hexagonal BaPb5 (P6/mmm, No. 191) by r2SCAN+rVV10 -> formation energy -0.33 eV/atom
tetragonal SrCaFe2O5 (P4/mmm, No. 123) by DFT-r2SCAN -> formation energy -2.40 eV/atom
CuTaS3 (Pnma) by r2SCAN+D4 -> formation energy -0.87 eV/atom
CuAlSnSe4 (I-4) by HSEsol -> formation energy -0.62 eV/atom
orthorhombic CsSrCl3 (Cmcm, No. 63) by r2SCAN+rVV10 -> formation energy -2.69 eV/atom
rhombohedral CsTe2O6 (R-3m, No. 166) by DFT-r2SCAN -> formation energy -1.29 eV/atom
tetragonal BaHfF6 (P42/mcm, No. 132) by DFT-r2SCAN -> formation energy -4.15 eV/atom
orthorhombic Cs2V2Br5F (Amm2, No. 38) by r2SCAN+U -> formation energy -1.83 eV/atom
NiHfS2 (P3m1) by DFT-PBEsol -> formation energy -1.26 eV/atom
KMnAuCl6 (I-4) by r2SCAN+U -> formation energy -1.17 eV/atom
rhombohedral Ca2CdIrO6 (R-3, No. 148) by DFT-r2SCAN -> formation energy -1.91 eV/atom
trigonal LiMn2Zn2P3 (P3m1, No. 156) by r2SCAN+rVV10 -> formation energy -0.48 eV/atom
monoclinic Mg3SnI4 (P21/m, No. 11) by r2SCAN+rVV10 -> formation energy -0.77 eV/atom
triclinic MgZr5V4F30 (P-1, No. 2) by r2SCAN+U -> formation energy -3.73 eV/atom
gamma-PdCl2 (P21/c) by HSE06+D3 -> formation energy -0.67 eV/atom; vs measured: PdCl2 (phase not stated): formation enthalpy -41 kcal/mol (298 K)
hexagonal FeVMoO7 (P63, No. 173) by r2SCAN+U -> formation energy -2.00 eV/atom
hexagonal HfBBi (P63/mmc, No. 194), NSP calculation by r2SCAN+rVV10 -> formation energy -0.61 eV/atom
Sr2AsF (Cmcm) by DFT-r2SCAN -> formation energy -2.44 eV/atom
Sr2VO3Cl (P4/nmm) by r2SCAN+rVV10 -> formation energy -2.99 eV/atom
MgBe2H6 (C2) by DFT-HSE06 -> formation energy -0.09 eV/atom
cubic Sc2PtCu (Fm-3m, No. 225) by DFT-PBE -> formation energy -0.80 eV/atom
orthorhombic FeHf2O5 (Cmcm, No. 63) by DFT-PBE -> formation energy -2.75 eV/atom
Zr4Ni3Be5 (Pm), no spin by DFT-r2SCAN -> formation energy -0.32 eV/atom
tetragonal Cu8Ge2S9 (I-4m2, No. 119) by DFT-r2SCAN -> formation energy -0.25 eV/atom